Computed values

* HfZrC (P3m1), N substituting for C, 1 in 9: GGA-PBEsol ΔE_sub -2.03 eV
* perovskite GaYO₃ (#62), Cd_Y, 1 in 8: PET-OMat-S (machine-learned potential) ΔE_sub 7.03 eV
* BiSb₃S₃Te₃, two-dimensional structure: GGA-PBEsol cell parameter a 4.091 Å, b-axis lattice constant 7.069 Å, geometric thickness (center to center of the outermost atoms) 7.428 Å
* PbZrO₄ (#88), (110) facet, 3.7 Å film: r2SCAN meta-GGA E_vac − E_CBM 5.64 eV
* WMnAl₂O₈ (#65): AM05 max. atomic spin moment m_s 2.641 μ_B
* BiAcLi₂RbSb (#12): HSE06 hybrid DFT Voigt–Reuss–Hill shear modulus 18.95 GPa, Young's modulus E in the Hill approximation 44.99 GPa, alloy formation enthalpy from the P3̄m1 parent compounds RbLi₂AcBi₂ and RbLi₂AcSb₂ 0.809 meV/atom, polycrystalline Poisson's ratio ν (Hill average) 0.187, longitudinal acoustic velocity (polycrystalline average) 2.980 km/s, polycrystalline transverse sound velocity 1.849 km/s
* Co₂CaBP (#107): GGA-PBEsol (remark: without LO-TO splitting) highest-frequency Γ mode without LO–TO splitting 535 1/cm
* CrCoNiPt (Pmmm): PET-OMat-S (machine-learned potential) Debye temperature derived from elastic moduli 426.2 K